Relaxed structures from a DFT study of Cu on Ga's site at the Ga core of the 30° Shockley partial in GaP (F-43m)

They can include metastable forms and reference structures, such as a clean host or a free molecule. Learned potentials proposed many of the starting structures, and made any amorphous part.

The defect in the perfect supercell (CuGa287P288, charge -2), relaxed in r2SCAN:
576
Lattice="20.0321 -18.8864 0 20.0321 18.8864 0 0 0 15.4207" pbc="T T T"
P 20.028 -16.528 -0.001
Ga 22.253 -15.739 -0.001
P 15.579 -13.377 -0.001
P 22.256 -13.379 -0.001
Ga 17.804 -12.591 -0.001
P 11.128 -10.228 -0.001
P 17.805 -10.229 -0.001
P 24.482 -10.23 0
Ga 13.353 -9.442 -0.001
Ga 20.032 -9.443 -0.001
P 13.354 -7.08 -0.001
P 20.031 -7.082 -0.001
P 26.71 -7.081 0.002
Ga 8.9 -6.292 -0.001
Ga 15.58 -6.293 -0.001
Ga 22.261 -6.298 -0.001
P 8.902 -3.931 -0.001
P 15.581 -3.932 -0.001
P 22.262 -3.936 -0.001
Ga 4.444 -3.147 -0.001
Ga 11.127 -3.142 -0.001
Ga 17.809 -3.147 -0.001
P 4.449 -0.786 -0.001
P 11.128 -0.783 -0.001
P 17.808 -0.786 -0.001
P 24.489 -0.79 -0.001
P 31.159 -0.789 0.002
Ga 6.674 0.005 -0.001
Ga 13.355 0.008 -0.001
Ga 20.036 0 -0.001
Ga 40.053 -0.006 -0.001
P 6.677 2.364 -0.001
P 20.033 2.361 -0.001
P 26.712 2.358 -0.001
P 33.385 2.361 0
Ga 22.26 3.147 -0.001
Ga 28.938 3.146 -0.001
Ga 8.903 3.16 -0.001
P 22.258 5.508 -0.001
P 28.934 5.51 -0.001
Ga 17.801 6.304 -0.001
Ga 24.483 6.295 -0.001
Ga 31.16 6.295 -0.001
P 24.483 8.657 -0.001
Ga 20.022 9.445 -0.001
Ga 26.707 9.445 -0.001
Ga 13.36 9.517 0.007
P 26.708 11.806 -0.001
Ga 15.512 12.561 0.007
Ga 18.914 -15.742 1.926
P 18.917 -13.379 1.927
P 25.598 -13.375 1.926
Ga 14.466 -12.591 1.927
Ga 21.143 -12.591 1.926
P 14.466 -10.229 1.927
P 21.143 -10.23 1.927
P 27.827 -10.224 1.923
Ga 10.014 -9.441 1.926
Ga 16.692 -9.443 1.927
Ga 23.372 -9.443 1.926
P 10.015 -7.08 1.926
P 16.692 -7.081 1.927
P 23.368 -7.082 1.929
P 30.059 -7.074 1.91
Ga 12.24 -6.292 1.926
Ga 18.92 -6.296 1.927
Ga 25.602 -6.301 1.921
Ga 32.316 -6.326 1.872
P 5.562 -3.933 1.926
P 12.241 -3.931 1.926
P 18.921 -3.935 1.926
P 25.604 -3.937 1.926
P 32.269 -3.948 1.91
Ga 27.843 -3.162 1.909
Ga 34.488 -3.166 1.912
Ga 7.787 -3.144 1.926
Ga 14.468 -3.144 1.926
Ga 21.151 -3.15 1.926
P 1.109 -0.788 1.926
P 7.789 -0.784 1.926
P 14.468 -0.784 1.926
P 21.148 -0.788 1.926
P 27.827 -0.793 1.926
P 34.495 -0.794 1.923
Ga 3.333 0 1.926
Ga 10.015 0.007 1.926
Ga 16.695 0.004 1.926
Ga 23.377 -0.004 1.925
Ga 30.055 -0.004 1.921
Ga 36.715 -0.009 1.923
P 3.337 2.362 1.926
P 10.016 2.365 1.926
P 16.694 2.362 1.925
P 23.373 2.359 1.926
P 30.046 2.363 1.929
P 36.722 2.358 1.926
Ga 25.6 3.144 1.926
Ga 32.273 3.145 1.926
Ga 5.563 3.153 1.926
Ga 12.242 3.16 1.926
Ga 18.92 3.15 1.926
P 12.242 5.515 1.923
P 18.919 5.509 1.925
P 25.597 5.508 1.926
P 32.272 5.51 1.927
Ga 7.794 6.307 1.923
Ga 14.47 6.306 1.929
Ga 21.143 6.297 1.926
Ga 27.822 6.296 1.927
P 14.467 8.654 1.924
P 21.144 8.657 1.925
P 27.821 8.658 1.926
Ga 16.686 9.449 1.93
Ga 23.367 9.444 1.926
Ga 10.029 9.459 1.912
P 16.695 11.805 1.924
P 23.369 11.805 1.925
Ga 18.909 12.585 1.929
Ga 25.592 12.593 1.926
P 18.913 14.949 1.923
Ga 21.133 15.735 1.926
Ga 26.718 -9.44 3.85
Ga 28.955 -6.304 3.837
Ga 31.175 -3.164 3.837
Ga 33.385 -0.01 3.85
P 20.029 -16.527 3.854
Ga 22.254 -15.738 3.854
P 15.578 -13.379 3.854
P 22.257 -13.377 3.854
Ga 17.803 -12.592 3.854
Ga 24.485 -12.587 3.853
P 11.127 -10.228 3.854
P 17.804 -10.23 3.855
P 24.486 -10.228 3.854
Ga 13.353 -9.442 3.854
Ga 20.032 -9.444 3.854
P 13.353 -7.08 3.854
P 20.03 -7.082 3.855
P 26.715 -7.08 3.852
Ga 8.901 -6.292 3.854
Ga 15.579 -6.293 3.854
Ga 22.26 -6.297 3.855
P 8.902 -3.931 3.854
P 15.58 -3.933 3.854
P 22.261 -3.935 3.854
P 28.941 -3.939 3.851
P 35.607 -3.94 3.85
Ga 24.494 -3.153 3.852
Ga 4.446 -3.146 3.854
Ga 11.127 -3.143 3.854
Ga 17.808 -3.147 3.854
P 4.45 -0.785 3.854
P 11.128 -0.783 3.854
P 17.808 -0.787 3.853
P 24.487 -0.79 3.854
P 31.16 -0.794 3.852
P 37.834 -0.791 3.853
Ga 6.675 0.005 3.854
Ga 13.355 0.006 3.854
Ga 20.036 -0.001 3.854
Ga 26.718 -0.008 3.852
P 6.677 2.364 3.854
P 13.355 2.364 3.853
P 20.034 2.36 3.853
P 26.711 2.358 3.854
P 33.384 2.357 3.854
Ga 22.26 3.147 3.854
Ga 28.937 3.147 3.855
Ga 35.608 3.143 3.853
Ga 8.904 3.157 3.854
Ga 15.583 3.15 3.855
P 8.905 5.514 3.853
P 15.583 5.505 3.855
P 22.259 5.508 3.853
P 28.933 5.51 3.855
Ga 11.134 6.308 3.852
Ga 17.806 6.298 3.855
Ga 24.483 6.295 3.854
Ga 31.159 6.295 3.854
P 11.132 8.663 3.85
P 17.808 8.655 3.854
P 24.484 8.656 3.853
Ga 13.364 9.45 3.85
Ga 20.029 9.443 3.855
Ga 26.707 9.445 3.854
P 13.352 11.806 3.852
P 20.036 11.803 3.855
P 26.709 11.807 3.853
Ga 15.577 12.58 3.85
Ga 22.255 12.59 3.855
P 22.255 14.952 3.853
Ga 17.796 15.73 3.852
Ga 20.024 18.882 3.854
Ga 18.915 -15.742 5.782
P 18.917 -13.379 5.782
P 25.598 -13.375 5.782
Ga 14.465 -12.593 5.782
Ga 21.144 -12.591 5.782
P 14.465 -10.23 5.782
P 21.145 -10.23 5.782
P 27.826 -10.225 5.782
Ga 10.014 -9.441 5.782
Ga 16.691 -9.443 5.782
Ga 23.375 -9.442 5.782
P 10.014 -7.079 5.782
P 16.69 -7.081 5.782
P 23.374 -7.082 5.782
P 30.051 -7.079 5.782
Ga 12.24 -6.292 5.782
Ga 18.918 -6.296 5.782
Ga 25.608 -6.299 5.782
Ga 32.287 -6.305 5.782
P 5.563 -3.932 5.782
P 12.241 -3.932 5.782
P 18.92 -3.934 5.782
P 25.602 -3.937 5.782
P 32.271 -3.939 5.782
Ga 27.837 -3.158 5.782
Ga 34.497 -3.161 5.782
Ga 7.787 -3.144 5.782
Ga 14.467 -3.144 5.782
Ga 21.15 -3.149 5.782
P 1.11 -0.788 5.782
P 7.789 -0.784 5.782
P 14.468 -0.785 5.782
P 21.147 -0.788 5.782
P 27.826 -0.792 5.782
P 34.496 -0.793 5.782
Ga 3.333 0.001 5.782
Ga 10.015 0.007 5.782
Ga 16.696 0 5.782
Ga 23.376 -0.003 5.782
Ga 30.055 -0.01 5.782
Ga 36.719 -0.008 5.782
P 3.337 2.362 5.782
P 10.016 2.365 5.782
P 16.696 2.358 5.782
P 23.372 2.359 5.782
P 30.047 2.357 5.782
P 36.722 2.358 5.782
Ga 18.921 3.148 5.782
Ga 25.599 3.144 5.782
Ga 32.273 3.143 5.782
Ga 5.564 3.153 5.782
Ga 12.243 3.157 5.782
P 12.243 5.513 5.782
P 18.921 5.506 5.782
P 25.597 5.508 5.782
P 32.272 5.507 5.782
Ga 7.795 6.304 5.782
Ga 14.471 6.301 5.782
Ga 21.145 6.295 5.782
Ga 27.821 6.297 5.782
P 14.469 8.655 5.782
P 21.147 8.655 5.782
P 27.821 8.659 5.782
Ga 10.027 9.449 5.782
Ga 16.693 9.444 5.782
Ga 23.37 9.443 5.782
P 16.695 11.803 5.782
P 23.374 11.805 5.782
Ga 18.915 12.586 5.782
Ga 25.595 12.593 5.782
P 18.915 14.949 5.782
Ga 21.137 15.736 5.782
P 20.029 -16.527 7.71
Ga 22.254 -15.738 7.71
P 15.578 -13.379 7.709
P 22.257 -13.377 7.709
Ga 17.803 -12.592 7.709
Ga 24.485 -12.587 7.71
P 11.127 -10.228 7.709
P 17.804 -10.23 7.709
P 24.486 -10.228 7.71
Ga 13.353 -9.442 7.709
Ga 20.032 -9.444 7.709
Ga 26.718 -9.44 7.714
P 13.353 -7.08 7.709
P 20.03 -7.082 7.708
P 26.715 -7.08 7.712
Ga 8.901 -6.292 7.71
Ga 15.579 -6.293 7.71
Ga 22.26 -6.297 7.708
Ga 28.955 -6.304 7.726
P 8.902 -3.931 7.71
P 15.58 -3.933 7.71
P 22.261 -3.935 7.709
P 28.94 -3.939 7.713
P 35.607 -3.94 7.714
Ga 24.494 -3.153 7.712
Ga 31.175 -3.164 7.726
Ga 4.446 -3.146 7.71
Ga 11.127 -3.143 7.71
Ga 17.808 -3.147 7.71
P 4.45 -0.785 7.71
P 11.128 -0.783 7.71
P 17.808 -0.787 7.71
P 24.487 -0.79 7.709
P 31.16 -0.794 7.712
P 37.834 -0.791 7.711
Ga 6.675 0.005 7.71
Ga 13.355 0.006 7.71
Ga 20.036 -0.001 7.71
Ga 26.718 -0.008 7.712
Ga 33.385 -0.01 7.714
P 6.677 2.364 7.71
P 13.355 2.364 7.71
P 20.034 2.36 7.71
P 26.711 2.358 7.709
P 33.384 2.357 7.71
Ga 22.26 3.147 7.71
Ga 28.937 3.147 7.708
Ga 35.609 3.143 7.71
Ga 8.904 3.157 7.71
Ga 15.583 3.15 7.708
P 8.905 5.514 7.711
P 15.583 5.505 7.709
P 22.259 5.508 7.71
P 28.933 5.51 7.708
Ga 11.134 6.308 7.712
Ga 17.806 6.298 7.709
Ga 24.483 6.295 7.71
Ga 31.159 6.295 7.709
P 11.132 8.663 7.714
P 17.808 8.655 7.71
P 24.484 8.656 7.71
Ga 13.364 9.45 7.714
Ga 20.029 9.443 7.709
Ga 26.707 9.445 7.71
P 13.352 11.806 7.712
P 20.036 11.803 7.709
P 26.709 11.807 7.71
Ga 15.577 12.58 7.714
Ga 22.255 12.59 7.708
P 22.255 14.952 7.71
Ga 17.796 15.73 7.712
Ga 20.024 18.882 7.71
Ga 18.914 -15.742 9.638
P 18.917 -13.379 9.637
P 25.598 -13.375 9.638
Ga 14.466 -12.591 9.637
Ga 21.143 -12.591 9.637
P 14.466 -10.229 9.637
P 21.143 -10.23 9.636
P 27.827 -10.224 9.641
Ga 10.014 -9.441 9.637
Ga 16.692 -9.443 9.637
Ga 23.372 -9.443 9.638
P 10.015 -7.08 9.637
P 16.692 -7.081 9.637
P 23.368 -7.082 9.634
Ga 12.24 -6.292 9.637
Ga 18.92 -6.296 9.637
Ga 25.602 -6.301 9.643
P 5.562 -3.933 9.637
P 12.241 -3.931 9.637
P 18.921 -3.935 9.637
P 25.604 -3.937 9.638
Ga 7.787 -3.144 9.637
Ga 14.468 -3.144 9.637
Ga 21.151 -3.15 9.638
P 1.109 -0.788 9.637
P 7.789 -0.784 9.637
P 14.468 -0.784 9.637
P 21.148 -0.788 9.637
P 27.827 -0.793 9.638
P 34.495 -0.794 9.641
Ga 3.333 0 9.637
Ga 10.015 0.007 9.637
Ga 16.695 0.004 9.638
Ga 23.377 -0.004 9.638
Ga 30.055 -0.004 9.643
Ga 36.716 -0.009 9.64
P 3.337 2.362 9.637
P 10.016 2.365 9.638
P 16.694 2.362 9.638
P 23.373 2.359 9.637
P 30.046 2.363 9.634
P 36.722 2.358 9.638
Ga 25.6 3.144 9.638
Ga 32.273 3.145 9.638
Ga 5.563 3.153 9.638
Ga 12.242 3.16 9.638
Ga 18.92 3.15 9.638
P 12.242 5.515 9.64
P 18.919 5.509 9.639
P 25.597 5.508 9.637
P 32.272 5.51 9.636
Ga 7.794 6.307 9.64
Ga 14.47 6.306 9.635
Ga 21.143 6.297 9.638
Ga 27.822 6.296 9.637
P 14.467 8.654 9.64
P 21.144 8.657 9.638
P 27.821 8.658 9.637
Ga 16.686 9.449 9.634
Ga 23.367 9.444 9.637
P 16.695 11.805 9.64
P 23.369 11.805 9.638
Ga 18.91 12.585 9.635
Ga 25.592 12.593 9.638
P 18.913 14.949 9.64
Ga 21.133 15.735 9.638
P 30.059 -7.074 9.653
Ga 32.316 -6.325 9.691
P 32.269 -3.948 9.653
Ga 27.843 -3.162 9.654
Ga 34.488 -3.166 9.652
Ga 10.029 9.459 9.652
P 20.028 -16.528 11.565
Ga 22.253 -15.739 11.565
P 15.579 -13.377 11.564
P 22.256 -13.379 11.564
Ga 17.804 -12.591 11.565
Ga 24.483 -12.588 11.566
P 11.128 -10.228 11.565
P 17.805 -10.229 11.564
P 24.482 -10.23 11.564
Ga 13.353 -9.442 11.565
Ga 20.032 -9.443 11.565
Ga 26.713 -9.437 11.572
P 13.354 -7.08 11.565
P 20.031 -7.082 11.564
P 26.71 -7.081 11.562
Ga 8.9 -6.292 11.565
Ga 15.58 -6.293 11.565
Ga 22.261 -6.298 11.565
Ga 28.965 -6.325 11.624
P 8.902 -3.931 11.565
P 15.581 -3.932 11.565
P 22.262 -3.936 11.565
P 28.953 -3.948 11.569
P 35.597 -3.949 11.577
Ga 24.495 -3.155 11.567
Ga 31.198 -3.167 11.624
Ga 4.444 -3.147 11.565
Ga 11.127 -3.142 11.565
Ga 17.809 -3.147 11.565
P 4.449 -0.786 11.565
P 11.128 -0.783 11.565
P 17.808 -0.786 11.565
P 24.489 -0.79 11.565
P 31.159 -0.789 11.562
P 37.832 -0.793 11.566
Ga 6.674 0.005 11.565
Ga 13.355 0.008 11.565
Ga 20.036 0 11.565
Ga 26.72 -0.008 11.567
Ga 33.381 -0.006 11.572
Ga 40.053 -0.006 11.565
P 6.677 2.364 11.565
P 13.354 2.366 11.565
P 20.033 2.361 11.565
P 26.712 2.358 11.565
P 33.385 2.361 11.564
Ga 22.26 3.147 11.565
Ga 28.938 3.146 11.565
Ga 35.609 3.146 11.566
Ga 8.903 3.16 11.565
Ga 15.581 3.158 11.566
P 8.906 5.515 11.566
P 15.578 5.513 11.567
P 22.258 5.508 11.565
P 28.934 5.51 11.564
Ga 11.132 6.327 11.568
Ga 17.802 6.304 11.565
Ga 24.483 6.295 11.565
Ga 31.16 6.295 11.565
P 11.136 8.675 11.577
P 17.8 8.66 11.566
P 24.483 8.657 11.565
Ga 20.022 9.445 11.565
Ga 26.707 9.445 11.565
Ga 13.36 9.517 11.557
P 13.309 11.835 11.643
P 20.026 11.805 11.567
P 26.708 11.806 11.565
Ga 15.512 12.561 11.557
Ga 22.247 12.589 11.566
P 22.253 14.951 11.565
Ga 17.777 15.725 11.568
Ga 18.915 -15.739 13.492
P 18.918 -13.376 13.492
P 25.594 -13.38 13.492
Ga 14.466 -12.591 13.492
Ga 21.144 -12.59 13.492
P 14.466 -10.228 13.492
P 21.144 -10.229 13.492
P 27.824 -10.232 13.492
Ga 10.014 -9.441 13.492
Ga 16.692 -9.442 13.492
Ga 23.373 -9.442 13.492
Ga 30.042 -9.37 13.492
P 10.015 -7.08 13.492
P 16.692 -7.081 13.492
P 23.37 -7.082 13.492
P 30.137 -7.051 13.492
Ga 12.24 -6.292 13.492
Ga 18.92 -6.295 13.492
Ga 25.606 -6.304 13.492
Cu 32.272 -6.295 13.491
P 32.273 -4.029 13.492
P 5.562 -3.933 13.492
P 12.241 -3.931 13.492
P 18.921 -3.934 13.492
P 25.605 -3.939 13.492
Ga 27.846 -3.164 13.492
Ga 34.428 -3.167 13.492
Ga 7.786 -3.144 13.492
Ga 14.468 -3.143 13.492
Ga 21.151 -3.15 13.492
P 1.107 -0.79 13.492
P 7.789 -0.784 13.492
P 14.468 -0.784 13.492
P 21.148 -0.788 13.492
P 27.829 -0.794 13.492
P 34.501 -0.789 13.492
Ga 3.33 -0.002 13.492
Ga 10.015 0.008 13.492
Ga 16.695 0.004 13.492
Ga 23.378 -0.004 13.492
Ga 30.059 -0.006 13.492
Ga 36.714 -0.003 13.492
P 3.335 2.359 13.492
P 10.016 2.366 13.492
P 16.694 2.363 13.492
P 23.373 2.359 13.492
P 30.047 2.362 13.492
P 36.725 2.363 13.492
Ga 5.56 3.15 13.492
Ga 25.601 3.144 13.492
Ga 32.273 3.145 13.492
Ga 12.242 3.164 13.492
Ga 18.919 3.152 13.492
P 12.242 5.519 13.492
P 18.918 5.511 13.492
P 25.597 5.508 13.492
P 32.273 5.51 13.492
Ga 7.787 6.306 13.492
Ga 14.464 6.326 13.492
Ga 21.142 6.298 13.492
Ga 27.822 6.296 13.492
P 14.453 8.673 13.492
P 21.142 8.657 13.492
P 27.821 8.658 13.492
Ga 23.365 9.444 13.492
Ga 16.673 9.457 13.492
P 16.672 11.811 13.492
P 23.368 11.805 13.492
Ga 18.889 12.584 13.492
Ga 25.591 12.592 13.492
P 18.909 14.948 13.492
Ga 21.129 15.733 13.492
P 13.309 11.835 15.341
Ga 24.483 -12.588 15.419
Ga 26.713 -9.437 15.413
Ga 28.965 -6.325 15.36
P 28.954 -3.948 15.415
P 35.597 -3.949 15.408
Ga 24.495 -3.155 15.417
Ga 31.198 -3.167 15.36
P 37.832 -0.793 15.418
Ga 26.72 -0.008 15.417
Ga 33.381 -0.006 15.413
P 13.354 2.366 15.419
Ga 35.609 3.146 15.419
Ga 15.581 3.158 15.419
P 8.906 5.515 15.418
P 15.578 5.513 15.418
Ga 11.132 6.327 15.417
P 11.136 8.675 15.408
P 17.8 8.66 15.418
P 20.026 11.805 15.418
Ga 22.247 12.589 15.419
P 22.253 14.951 15.419
Ga 17.777 15.725 15.417
